First-principles data

With BLYP, we obtain for the (010) surface of demicheleite-(I) (BiSI) (8.4 Å film) (remark: doubtful: it includes the strain energy of another functional's geometry) a surface energy σ of 0.1 J/m².

Calculations on Ti3SnO8 (P3m1) with PBEsol yield an average high-frequency dielectric constant of 2.873.

Calculations on a neutral missing O atom (VO) (site 5 of 6) in ordered Mg0.5Zn0.5O (P3m1) (48-atom cell, from the pure elements) with MACE-MPA-0 (machine-learned potential) yield an E_f of 4.3 eV.

Calculations on Pb6SSe5(010) (C2/m) (6.6 Å film) with MACE-MPA-0 (machine-learned potential) yield a surface energy σ of 0.4 J/m².